crystal & space group & case & method & computed E_gap [eV] \\
\hline
Ti3VCN3 & R3m & (11-20) surface, 5.9 Å film & HSE06 hybrid DFT & 0.0 \\